Calculated properties

We ran PBE0-D3(BJ)//ωB97X-D3(BJ) on the gas-phase ion-pair formation e⁻ + MnCp(C2Me2)(CO) → MnCp(CO)⁻ + MeC≡CMe⁺ + e⁻ (C2Me2: 2-butyne) (remark: not checked against measurements; a ground state's spin is unsure) and found that its 0 K thermochemical limit for the reaction is 9.54 eV.
We ran B2GP-PLYP-D3(BJ)//ωB97X-D3(BJ) on the gas-phase ion-pair formation e⁻ + CoCp(py) → Co(py)⁺ + Cp⁻ + e⁻ (py: pyridine) (remark: not checked against measurements) and found that its 0 K thermochemical limit for the reaction is 7.33 eV.
We ran CCSD(T)//ωB97X-D3(BJ) on the gas-phase dissociative electron attachment e⁻ + GeH3(NEt2) → GeH2(NEt2)⁻ + H (remark: not checked against measurements) and found that its 0 K thermochemical limit for the reaction is 1.83 eV.
We ran B2GP-PLYP-D3(BJ)//ωB97X-D3(BJ) on the gas-phase dissociative ionization e⁻ + Pd(OH)(dmap) → Pd(OH) + dmap⁺ (rearranged) + 2 e⁻ (dmap: 1-dimethylamino-2-propoxo) (remark: not checked against measurements) and found that its 0 K thermochemical limit for the reaction is 7.53 eV.
When the gas-phase ion-pair formation e⁻ + AlMe(NMe2)2 → AlMe(NMe2)⁻ + NMe2⁺ (rearranged) + e⁻ is calculated with ωB97M-V//ωB97X-D3(BJ) (remark: not checked against measurements), the 0 K thermochemical limit for the reaction is 8.69 eV.
When neutral loss of SH on electron ionization of gaseous MoF$_{5}$(SH) (products: MoF$_{5}$⁺ + SH + 2 e⁻) is calculated with CCSD(T)//ωB97X-D3(BJ) (remark: not checked against measurements; some of this molecule's thresholds have a large triples correction), the 0 K thermochemical limit for the reaction is 11.42 eV.
When the gas-phase ion-pair formation e⁻ + YH(NEtMe)2 → YH(NEtMe)⁻ + NEtMe⁺ (rearranged) + e⁻ is calculated with r²SCAN-D4//ωB97X-D3(BJ) (remark: not checked against measurements), the 0 K thermochemical limit for the reaction is 8.25 eV.
When the gas-phase dissociative ionization e⁻ + SbMe2(NEtMe) → SbMe(NEtMe) + CH3⁺ + 2 e⁻ is calculated with B2GP-PLYP-D3(BJ)//ωB97X-D3(BJ) (remark: not checked against measurements), the 0 K thermochemical limit for the reaction is 12.15 eV.